Simulation summary

Within r²SCAN, LuBiO2(11-20) (space group R-3m) (5.1 Å thin film) is found to have a work function of 3.05 eV.
Bi2Si3O9 (space group P63/m) was studied in MS0 (remark: doubtful: it includes the strain energy of another functional's geometry), where its formation energy equals -2.34 eV per atom.
Within r²SCAN, ErCuGe (space group P63mc) (remark: doubtful: it includes the strain energy of another functional's geometry) is found to have a formation energy of -0.85 eV per atom.
Within r²SCAN, a (001) film of lutetium vanadate (film thickness ~8 Å, plane indexed on the ordered lattice) is found to have an ionization energy of 7.67 eV.
K3RbCu2Au2Cl4Br8 (space group P-4m2) was studied in HSE, where its density equals 4.025 g/cm³, its mean distance to the nearest neighbour equals 2.636 Å, its lattice constant a equals 7.588 Å, its lattice constant c equals 10.78 Å, its mean distance from Rb to its 12 nearest neighbours equals 3.836 Å and its mean distance from K to its 12 nearest neighbours equals 3.812 Å.
Aluminum substituting for lead (site 1 of 2) in KNaPb2Br6 (space group R3) (1 out of 6) was studied in r2SCANh, where its theoretical widest gap near the Fermi level equals 2.014 eV, its theoretical gap between filled and empty levels equals 0.816 eV, its net spin moment of the cell equals 1 μB and its largest spin moment on one atom equals 0.385 μB.
A neutral tellurium vacancy (site 4 of 4) in MgCd7Te8 (space group Fmm2) (32-atom cell, chemical potentials of the pure elements) was studied in LDA (remark: doubtful: it includes the strain energy of another functional's geometry), where its formation energy equals 3.26 eV.
Chromium substituting for molybdenum in V2WMoTe8 (space group P3m1) (1 out of 4) was studied in r²SCAN (remark: doubtful), where its net spin moment of the cell equals 8 μB and its largest spin moment on one atom equals 2.491 μB.
Within HSEsol, the (10-10) surface of Fe2Co2PtNi (space group P-3m1) (7.0 Å film) (remark: doubtful: the cells may differ in a second way, such as a distortion that only some of them made, so their differences needn't come from the stated change) is found to have a magnetic moment of 1.88 μB per atom.
Within LDA, phosphorus substituting for carbon in thallium tetracyanoborate (space group C2/c) (1 out of 16) (remark: doubtful: it includes the strain energy of another functional's geometry) is found to have a substitution energy of 1.57 eV.
Within HSE, KHSe3(001) (space group P-1) (18.9 Å thin film) is found to have an ionization energy of 5.37 eV.
SrYAuSe2S (space group Pm) was studied in SOGGA11 (remark: doubtful: the cell and its end members may not have kept one structure), where its energy of mixing from SrYAuSe3 and SrYAuS3 in the P21/m structure equals 12.29 meV/atom.
Tantalum substituting for yttrium (14-fold site) in Y6PtIn2 (space group P-62m) (1 out of 18) was studied in r²SCAN, where its density of states within about 0.4 eV of the Fermi level equals 1.129 states/eV per atom.
SrCaZr2N4 (space group Imma) was studied in r²SCAN, where its density of states within about 0.4 eV of the Fermi level equals 0.147 states/eV per atom.
A neutral P vacancy in ThP2S6 (space group P42/m) (36-atom cell) was studied in r2SCAN+D3(BJ)-ATM, where its net spin moment of the cell equals 1 μB and its largest spin moment on one atom equals 0.244 μB.
A neutral rhodium-on-palladium antisite in Y4Rh3Pd (space group P4/mmm) (32-atom cell, chemical potentials of the pure elements) was studied in GGA-PBEsol, where its formation energy equals 0.16 eV.
A (10-11) film of Na2Li2PbSb2 (film thickness ~8 Å, plane indexed on the ordered lattice) was studied in GGA-PBEsol, where its theoretical smallest direct gap equals 0.516 eV.
BaMo3Te3 (space group P63/m) was studied in GGA-PBEsol, where its theoretical band gap equals 0.00 eV.
A neutral Y-on-Ca antisite in CaYSe2F (space group P4/nmm) (30-atom cell) was studied in HSE, where its theoretical widest gap near the Fermi level equals 0.505 eV and its theoretical gap between filled and empty levels equals 0.000 eV.
Within DD-RSH-CAM, a neutral magnesium vacancy in Li2MgMnF6 (space group R3) (40 atoms per supercell) (remark: doubtful) is found to have a theoretical widest gap near the Fermi level of 4.014 eV.
A neutral tantalum vacancy (site 1 of 2) in Ta2Mo3CrC6 (space group P3m1) (48-atom cell, chemical potentials of the pure elements) was studied in HSE (remark: doubtful: it includes the strain energy of another functional's geometry), where its formation energy equals 4.85 eV.
Within vdW-DF2, Ce substituting for La in LaRu4B4 (space group P42/n) (1 in 4) is found to have a substitution energy of -0.16 eV.
Within HSE, Ti2Ni2Al(100) (space group P4/mbm) (13.4 Å thin film) is found to have a theoretical band gap of 0.00 eV.
A neutral lanthanum interstitial in MgLa2Rh4Si3 (space group P-4m2) (30 atoms per supercell) was studied in r²SCAN, where its density of states within about 0.4 eV of the Fermi level equals 0.498 states/eV per atom.